{"compound": "La2Zn4AlGe3", "space_group": "P-4m2", "method": "r2SCAN", "C11 [GPa]": 115, "C12 [GPa]": 52.0, "C13 [GPa]": 64.3, "C33 [GPa]": 124, "C44 [GPa]": 52.6, "C66 [GPa]": 43.3}